Computed values

When In4AsP3 (P-43m, no. 215) is calculated with hybrid DFT (HSE06), the calculated band gap is 1.1 eV.
When the (001) surface of CuAsSe (Pbcn) is calculated with DFT (r2SCAN), the work function is 5.2 eV.
We ran revTPSS on ZnAg3Ca2 (Cm, no. 8) and found that its magnetic moment is 0.0 μB per atom.
When beta-gallium(II) sulfide (P63/mmc, no. 194) is calculated with DD-r2SCANH with spin-orbit coupling, the calculated band gap is 2.8 eV. In experiments on it, the band gap is 2.5 eV.
When the (20-21) surface of CoSn (P6/mmm) (no spin) is calculated with DFT (PBEsol), the surface energy is 1.5 J/m².
We ran DFT (r2SCAN) on RuScY2 (Pnma, no. 62) and found that its magnetic moment is 0.0 μB per atom.
We ran DFT (r2SCAN) on Pd7Ag6 (R-3m) and found that its density is 10.67 g/cm³, its energy above competing phases is 88 meV/atom, its cohesive energy is 3.51 eV/atom and its states at Fermi level is 0.65 per eV per atom.
When the (110) face of tau-boride Ni21Zr2B6 (NSP calculation) is calculated with DFT (r2SCAN), the surface energy is 2.6 J/m².